DFT results

ordered Hf₁.₅Zr₀.₅N (#12), neutral interstitial H atom, 36-atom cell, from the pure elements | rev-vdW-DF2 (remark: doubtful: it includes the strain energy of another functional's geometry) | formation enthalpy -1.13 eV
CaLa₂Ag₃Au₃ (#189) | HSE06 | density of electronic states g(E) within roughly 0.4 eV on either side of the Fermi level 0.540 states/eV per atom | enthalpy of mixing ΔH_mix from the P6/mmm end members CaLa₂Ag₆ and CaLa₂Au₆ -22.35 meV per atom
Ti₂GaC MAX phase (#194), Mo substituting for Ti, 1 in 16 | PBEsol | substitution energy E_sub 0.64 eV
HgZnSn2Sb4 (I-4) | PBEsol | heat of formation 0.02 eV per atom
GaSiO₃(112̄0) slab (#162), 9.4 Å film | HSEsol | E_vac − E_CBM 3.53 eV
SnSiGe2 (C222), Pb substituting for Si (site 2 of 2), 16.7% Pb | PBEsol | theoretical E_gap (HOMO-LUMO) 0.000 eV
BaAu₂Ga₂ (#139), neutral vacant Ga site, 25-atom cell, from the pure elements | r2SCAN | formation enthalpy 0.85 eV
Ag₂GeTe₃ (#9), Si substituting for Ge, 1 in 6 | MS-B86bl (remark: doubtful: it includes the strain energy of another functional's geometry) | substitution energy E_sub 0.09 eV
Hf₂ZrIrAu₂Al₃(010) slab (#38), 17.5 Å film | r2SCAN | surface energy per unit area 1.99 J m-2
scheelite-type strontium molybdate(VI), Mg substituting for Mo, 1 in 4 | CAM-B3LYP | theoretical E_gap (HOMO-LUMO) 6.248 eV | total spin moment ms of the cell 4 μ_B | largest atomic spin magnetic moment 0.738 μ_B
zirconium monophosphide (#160), Sb substituting for P (site 2 of 2), 1 in 14 | OFR2 (remark: doubtful: it includes the strain energy of another functional's geometry) | substitution energy E_sub 2.64 eV
LaFe₂PN (#63) | PBEsol+DMFT | theoretical VBM–CBM gap 0.00 eV
KTiO₆I (#149) | PBEsol | theoretical VBM–CBM gap 1.94 eV
Cd₃Zn₃SeTe₅ (#1), Ag substituting for Cd (site 2 of 3), 1 in 6 | LDA (remark: doubtful: it includes the strain energy of another functional's geometry) | substitution energy E_sub 1.18 eV
Zn2Ga2Al3 (C2/m), (100) surface, 11.4 Å film | HSE03 | WF 4.29 eV
TaRu₃Ge₂ (#123) | r²SCAN+SOC | volume per atom 14.3 Å3/atom
Y2CoSi2 (C2/m), (010) surface, 6.1 Å film | HSE06 | total magnetic moment per atom 0.29 μ_B/atom
MgAg₂Cu (#225) | LDA (remark: doubtful: it includes the strain energy of another functional's geometry) | heat of formation -0.08 eV per atom
GaAlBAs₃(100) slab (#44), 3.8 Å film | HISS (remark: doubtful: it includes the strain energy of another functional's geometry) | surface energy per unit area 0.63 J m-2
BeCd2O3 (Cmc21) | r²SCAN+D3(BJ)-ATM | heat of formation -1.76 eV per atom
potassium dioxodithiomolybdate (#15), Te substituting for S, 1 in 8 | r2SCAN | substitution energy E_sub 1.17 eV
Mn₂FePtNi₂(110) slab (#99), 7.7 Å film | PBEsol | WF 4.70 eV
WMo2VSe8 (Pmm2), neutral Se vacancy (next to 1 Mo and 2 V), 24-atom cell | PBEsol+DMFT | long-time d-shell moment in the paramagnet (maximum over sites) 0.791 μ_B | highest instantaneous on-site magnetic moment of the d electrons 1.999 μ_B
Hf₅TiNi₄Zn₂ (#139) | PET-OMat-S (machine-learned potential) (remark: doubtful: the cell and its end members may not have kept one structure) | enthalpy of mixing ΔH_mix from the P4/mmm end members Ti₃Ni₂Zn and Hf₃Ni₂Zn 11.90 meV per atom